DFT results

| crystal | case | method | remark | result |
|---|---|---|---|---|
| amorphous phase of In-Ga-Zn-O with 2:1:1 cation stoichiometry | O atom (bonded to 3 In; 3.22 Å from the defect) at an O vacancy (charge +2; the missing O was bonded to 2 In and 1 Zn; nearest metals In at 2.5 Å, In at 2.5 Å, Zn at 2.6 Å, Ga at 2.7 Å and Ga at 3.4 Å) | HSE06 on r2SCAN geometries | such values missed their lab check; a learned potential made the glass | ¹⁷O NMR quadrupolar coupling parameter C_Q 5.90 MHz |
| a-InGaZnO4 obtained at a quenching rate of 3 K ps⁻¹ | O atom (bonded to 1 In, 1 Ga and 1 Zn at 1.83 to 2.07 Å), pristine, quenched model 8 | HSE06 on r2SCAN geometries | such values missed their lab check; a learned potential made the glass; the sign means little, as η is near 1 | ¹⁷O NMR quadrupolar coupling parameter C_Q -3.13 MHz |
| amorphous phase of In-Ga-Zn-O with 4:2:3 cation stoichiometry | O atom (bonded to 3 In at 2.04 to 2.12 Å), pristine, quenched model 2 | LAK on r2SCAN geometries | such values missed their lab check; a learned potential made the glass | ¹⁷O NMR quadrupolar coupling parameter C_Q 5.75 MHz |
| amorphous phase of In-Ga-Zn-O with 4:1:1 cation stoichiometry | O atom (bonded to 2 In and 1 Ga at 1.85 to 2.05 Å), pristine, quenched model 2 | r2SCAN with semicore states | such values missed their lab check; a learned potential made the glass | ¹⁷O NMR quadrupolar coupling parameter C_Q 4.45 MHz |
| amorphous In-Ga-Zn oxide (In:Ga:Zn = 5:1:3) | O atom (bonded to 3 In and 1 Zn; 2.64 Å from the defect) (the lower in coupling of 2 such) at an O vacancy holding one H (charge +1; as H on metal; the missing O was bonded to 3 In and 1 Ga; nearest metals Ga at 1.8 Å, In at 2.2 Å, In at 2.3 Å, In at 2.3 Å and In at 3.4 Å) | HSE06 on r2SCAN geometries | such values missed their lab check; a learned potential made the glass | ¹⁷O NMR quadrupolar coupling parameter C_Q -3.10 MHz |
| amorphous In-Ga-Zn oxide (In:Ga:Zn = 1:3:2) | O atom (bonded to 2 Ga and 1 Zn; 3.23 Å from the defect) at an O vacancy (charge 0; the missing O was bonded to 1 In, 1 Ga and 2 Zn; nearest metals Ga at 1.5 Å, Zn at 1.5 Å, Zn at 2.3 Å, In at 2.7 Å and Ga at 3.4 Å) | LAK on r2SCAN geometries | such values missed their lab check; a learned potential made the glass | ¹⁷O NMR quadrupolar coupling parameter C_Q 4.13 MHz |
| In-Ga-O in the amorphous phase (In:Ga at. ratio 1:1) | O atom (bonded to 1 In and 2 Ga; 3.25 Å from the defect) at interstitial H (charge +1; as a hydroxyl; nearest metals Ga at 2.5 Å, Ga at 2.7 Å, In at 2.7 Å, In at 2.7 Å and Ga at 2.8 Å) | LAK on r2SCAN geometries | such values missed their lab check; a learned potential made the glass | ¹⁷O NMR quadrupolar coupling parameter C_Q 5.62 MHz |
| amorphous phase of In-Ga-Zn-O with 5:1:6 cation stoichiometry | O atom (bonded to 2 In and 2 Zn; 3.29 Å from the defect) at interstitial H (charge -1; as a hydroxyl; nearest metals Zn at 2.4 Å, Zn at 2.5 Å, In at 2.7 Å, Zn at 2.9 Å and Zn at 3.3 Å) | LAK on r2SCAN geometries | such values missed their lab check; a learned potential made the glass; it may ionize in a larger cell; metals trap two of the electrons, and in HSE06 such forms are almost never as stable as charge +1 | ¹⁷O NMR quadrupolar coupling parameter C_Q 1.94 MHz |
| amorphous phase of In-Ga-Zn-O with 3:1:1 cation stoichiometry | O atom (bonded to 2 In and 1 Ga; 2.84 Å from the defect) at an O vacancy holding two H (charge 0; as two H on metals; the missing O was bonded to 1 In and 3 Zn; nearest metals Zn at 1.9 Å, Zn at 2.1 Å, In at 2.1 Å, Zn at 2.8 Å and Zn at 3.3 Å) | r2SCAN | such values missed their lab check; a learned potential made the glass | ¹⁷O NMR quadrupolar coupling parameter C_Q 3.12 MHz; quadrupole asymmetry parameter η 0.66 |
| amorphous In-Ga oxide (In:Ga = 3:1) | O atom (bonded to 1 In and 2 Ga at 1.86 to 2.14 Å), defect-free, quenched sample 3 | LAK on r2SCAN geometries | such values missed their lab check; a learned potential made the glass | ¹⁷O NMR quadrupolar coupling parameter C_Q 4.54 MHz |
| amorphous In-Ga-Zn oxide (In:Ga:Zn = 10:1:1) | O atom (bonded to 3 In at 2.07 to 2.10 Å), defect-free, quenched sample 2 | r2SCAN | such values missed their lab check; a learned potential made the glass | ¹⁷O NMR quadrupolar coupling parameter C_Q 5.24 MHz; quadrupole asymmetry parameter η 0.16 |
| amorphous phase of In-Ga-Zn-O with 1:3:6 cation stoichiometry | O atom (bonded to 3 Ga; 2.71 Å from the defect) at interstitial H (charge -1; as a hydroxyl; nearest metals Zn at 2.5 Å, Zn at 2.6 Å, Zn at 2.7 Å, Ga at 2.8 Å and Ga at 2.8 Å) | LAK on r2SCAN geometries | such values missed their lab check; a learned potential made the glass; metals trap two of the electrons, and in HSE06 such forms are almost never as stable as charge +1 | ¹⁷O NMR quadrupolar coupling parameter C_Q 5.50 MHz |
| In-Zn-O in the amorphous phase (In:Zn at. ratio 1:1) | O atom (bonded to 2 In and 2 Zn; to 2 In and 1 Zn without the defect; 3.33 Å from the defect) at interstitial H (charge -1; as a hydroxyl; nearest metals Zn at 2.2 Å, Zn at 2.4 Å, In at 2.6 Å, In at 2.6 Å and In at 2.7 Å) | LAK on r2SCAN geometries | such values missed their lab check; a learned potential made the glass; metals trap two of the electrons, and in HSE06 such forms are almost never as stable as charge +1; includes a lasting rearrangement of the glass | ¹⁷O NMR quadrupolar coupling parameter C_Q -3.58 MHz |
| amorphous phase of In-Ga-Zn-O with 2:1:2 cation stoichiometry | O atom (bonded to 1 In, 2 Ga and 1 Zn; 3.36 Å from the defect) at interstitial H (charge -1; as a hydroxyl; nearest metals Zn at 2.5 Å, In at 2.7 Å, Ga at 2.7 Å, Ga at 2.9 Å and Ga at 3.0 Å) | LAK on r2SCAN geometries | such values missed their lab check; a learned potential made the glass; it may ionize in a larger cell; metals trap two of the electrons, and in HSE06 such forms are almost never as stable as charge +1; includes a lasting rearrangement of the glass | ¹⁷O NMR quadrupolar coupling parameter C_Q 4.93 MHz |
| amorphous phase of In-Ga-Zn-O with 1:1:2 cation stoichiometry | O atom (bonded to 2 In and 1 Zn; 2.97 Å from the defect) at an O vacancy holding one H (charge +1; as H on metal; the missing O was bonded to 2 In and 2 Zn; nearest metals Zn at 1.8 Å, In at 2.1 Å, In at 2.3 Å, Zn at 2.5 Å and In at 3.1 Å) | LAK on r2SCAN geometries | such values missed their lab check; a learned potential made the glass | ¹⁷O NMR quadrupolar coupling parameter C_Q 3.35 MHz |
| amorphous phase of In-Ga-Zn-O with 2:2:1 cation stoichiometry | O atom (bonded to 1 In and 2 Ga; 2.80 Å from the defect) at interstitial H (charge -1; as H on metal; nearest metals In at 1.9 Å, In at 2.0 Å, Ga at 2.8 Å, Ga at 3.0 Å and In at 3.3 Å) | r2SCAN | such values missed their lab check; a learned potential made the glass; usually not the lowest form at this charge | ¹⁷O NMR quadrupolar coupling parameter C_Q 4.90 MHz; quadrupole asymmetry parameter η 0.74 |